| Compound | Space group | System | Functional | Result |
|---|---|---|---|---|
| lead cadmium telluride (PbCdTe2) | R-3m | (11-20) slab, 4.4 Å thick film | DFT-PBEsol | VBM depth below vacuum 4.93 eV |
| In3P2As | I-4m2 | (100) slab, 4.2 Å thick film | DFT-PBEsol | EA 3.59 eV |